Q: What does r2SCAN with HSE06 band edges give for the point defect P_i in polar orthorhombic hafnium(IV) oxide (space group Pca2_1, no. 29) (best-case growth conditions for incorporation, μ_P = 0 eV with the elemental standard state as zero) (remark: a lower state may be missing; not checked against measurements)?
A: The charge-state +2 formation energy (EF at the VB maximum) is -0.07 eV.

Task: estimate the r2SCAN+rVV10 with HSE06 band edges result for the point defect O_Sb in ordered AlSb0.75As0.25 (space group P-43m, no. 215) (ordered alloy, at the chemical-potential limit that minimizes the defect formation energy, μ_O = -5.61 eV and μ_Sb = -0.48 eV referenced to the elements) (remark: the defect may not keep this charge in a larger cell; not checked against measurements).
Answer: charge-state -2 formation energy (EF at the VB maximum) 6.08 eV

Q: What does r2SCAN with HSE06 band edges give for Ni on Li's site in ferroelectric LiTaO3 (space group R3c) (in the growth that favours it most, with chemical potentials relative to the elements of 0 eV for Ni and -2.57 eV for Li) (remark: not checked against measurements)?
A: The charge-state +3 formation energy (EF at the VB maximum) is -6.61 eV, the charge-state +2 formation energy (EF at the VB maximum) is -4.97 eV, the charge-state +1 formation energy (EF at the VB maximum) is -3.31 eV, the charge-state 0 formation energy (EF at the VB maximum) is 1.39 eV, the charge-state -1 formation energy (EF at the VB maximum) is 6.07 eV and the formation energy with the Fermi level at midgap is -0.60 eV.

Task: estimate the r2SCAN with HSE06 band edges result for the point defect Sr_Ti in rutile titanium(IV) oxide (space group P4_2/mnm, no. 136) (best-case growth conditions for incorporation, μ_Sr = -6.2 eV and μ_Ti = -7.76 eV with the elemental standard states as zero) (remark: not converged with the cell's size; not checked against measurements).
Answer: charge-state 0 formation energy (EF at the VB maximum) 5.07 eV

Task: estimate the r2SCAN with HSE06 band edges + a polaron self-interaction correction result for the point defect Er_Hf in ordered Hf0.5Zr0.5O2 (space group P2_1, no. 4) (ordered alloy, at the chemical-potential limit that minimizes the defect formation energy, μ_Er = -8.1 eV and μ_Hf = -9.21 eV referenced to the elements) (remark: the guest's 4f shell is frozen; not checked against measurements).
Answer: charge-state 0 formation energy (EF at the VB maximum) 1.69 eV

Task: estimate the r2SCAN+rVV10 with HSE06 band edges result for Cl on Sb's site in GaAlSb2 (space group P-4m2) (an ordered alloy, in the growth that favours it most, with chemical potentials relative to the elements of -2.45 eV for Cl and -0.41 eV for Sb) (remark: not checked against measurements).
Answer: charge-state +2 formation energy (EF at the VB maximum) 1.28 eV, charge-state +1 formation energy (EF at the VB maximum) 1.95 eV, charge-state 0 formation energy (EF at the VB maximum) 2.55 eV, charge-state -1 formation energy (EF at the VB maximum) 3.60 eV, charge-state -2 formation energy (EF at the VB maximum) 4.83 eV and formation energy with the Fermi level at midgap 2.38 eV

Task: estimate the r2SCAN+rVV10 with HSE06 band edges result for the point defect Mo_Pb in rock-salt lead monoselenide (space group Fm-3m, no. 225) (best-case growth conditions for incorporation, μ_Mo = 0 eV and μ_Pb = -0.2 eV with the elemental standard states as zero) (remark: not checked against measurements).
Answer: charge-state +2 formation energy (EF at the VB maximum) 0.88 eV, charge-state +1 formation energy (EF at the VB maximum) 0.91 eV and formation energy with the Fermi level at midgap 1.27 eV

Q: What does r2SCAN with HSE06 band edges give for the point defect Si_O in rhombohedral lanthanum aluminium oxide (space group R-3c, no. 167) (best-case growth conditions for incorporation, μ_Si = -0.15 eV and μ_O = -5.33 eV with the elemental standard states as zero) (remark: not converged with the cell's size; not checked against measurements)?
A: The charge-state -2 formation energy (EF at the VB maximum) is 15.76 eV.

Q: What does r2SCAN with HSE06 band edges give for the point defect Cd_Ta in anosovite-type tritantalum pentanitride (site 8f (6 N, ⟨d⟩ = 2.09 Å), Δμ(Cd) = 0 eV, Δμ(Ta) = -1.68 eV) (remark: not checked against measurements)?
A: The charge-state +3 formation energy (EF at the VB maximum) is 3.13 eV, the charge-state +2 formation energy (EF at the VB maximum) is 4.39 eV, the charge-state +1 formation energy (EF at the VB maximum) is 5.11 eV, the charge-state 0 formation energy (EF at the VB maximum) is 6.09 eV, the charge-state -2 formation energy (EF at the VB maximum) is 8.56 eV and the charge-state -3 formation energy (EF at the VB maximum) is 9.47 eV.

Q: What does r2SCAN+rVV10 with HSE06 band edges give for interstitial P in rhombohedral Bi2Se3 (space group R-3m) (in the growth that favours it most, with chemical potentials relative to the elements of 0 eV for P) (remark: a lower state may be missing; not checked against measurements)?
A: The charge-state +4 formation energy (EF at the VB maximum) is 0.35 eV, the charge-state +3 formation energy (EF at the VB maximum) is 0.30 eV, the charge-state +2 formation energy (EF at the VB maximum) is 1.00 eV, the charge-state +1 formation energy (EF at the VB maximum) is 1.60 eV, the charge-state 0 formation energy (EF at the VB maximum) is 2.31 eV and the charge-state -1 formation energy (EF at the VB maximum) is 2.92 eV.

Task: estimate the r2SCAN with HSE06 band edges result for the point defect Re_Zn in ordered Mg0.125Zn0.875Se (space group F-43m, no. 216) (ordered alloy, Wyckoff 4b, NN: 4 Se, d_avg = 2.47 Å, Δμ(Re) = 0 eV, Δμ(Zn) = 0 eV vs. elements) (remark: not checked against measurements).
Answer: charge-state +2 formation energy (EF at the VB maximum) 2.45 eV, charge-state +1 formation energy (EF at the VB maximum) 3.08 eV, charge-state 0 formation energy (EF at the VB maximum) 4.76 eV, charge-state -1 formation energy (EF at the VB maximum) 7.76 eV and formation energy with the Fermi level at midgap 4.33 eV

Task: estimate the r2SCAN with HSE06 band edges result for C on Y's site in orthorhombic YF3 (space group Pnma) (in the growth that favours it most, with chemical potentials relative to the elements of 0 eV for C and -10.45 eV for Y) (remark: an unsure finite-size correction; not checked against measurements).
Answer: charge-state -3 formation energy (EF at the VB maximum) 23.42 eV, charge-state -4 formation energy (EF at the VB maximum) 31.64 eV and charge-state -5 formation energy (EF at the VB maximum) 40.23 eV

Task: estimate the r2SCAN with HSE06 band edges result for the point defect B_i in ordered Mg0.5Zn0.5O (space group Pmc2_1, no. 26) (ordered alloy, under the most favorable growth conditions for the defect, Δμ_B = -2.01 eV relative to the elemental phase) (remark: a lower state may be missing; the host itself is unstable; the chemical potentials are unsure; not checked against measurements).
Answer: charge-state +2 formation energy (EF at the VB maximum) -0.99 eV and charge-state +1 formation energy (EF at the VB maximum) 1.37 eV

Task: estimate the r2SCAN with HSE06 band edges result for the point defect Ge_Zn in sphalerite (zinc monosulfide) (best-case growth conditions for incorporation, μ_Ge = 0 eV and μ_Zn = -1.36 eV with the elemental standard states as zero) (remark: not checked against measurements).
Answer: charge-state +2 formation energy (EF at the VB maximum) -1.64 eV, charge-state +1 formation energy (EF at the VB maximum) -0.20 eV, charge-state 0 formation energy (EF at the VB maximum) 1.47 eV, charge-state -1 formation energy (EF at the VB maximum) 4.99 eV, charge-state -2 formation energy (EF at the VB maximum) 8.56 eV and formation energy with the Fermi level at midgap 1.47 eV

Task: estimate the r2SCAN+rVV10 with HSE06 band edges result for the point defect Pt_i in ordered GeSe0.25S0.75 (space group P-1, no. 2) (ordered alloy, under the most favorable growth conditions for the defect, Δμ_Pt = -1.48 eV relative to the elemental phase) (remark: a lower state may be missing; not converged with the cell's size; not checked against measurements).
Answer: charge-state +3 formation energy (EF at the VB maximum) 1.47 eV

Q: What does r2SCAN with HSE06 band edges give for Ag on In's site in InAlP2 (space group P-4m2) (in the growth that favours it most, with chemical potentials relative to the elements of 0 eV for Ag and -0.68 eV for In) (remark: not checked against measurements)?
A: The charge-state 0 formation energy (EF at the VB maximum) is 2.05 eV and the charge-state -2 formation energy (EF at the VB maximum) is 3.82 eV.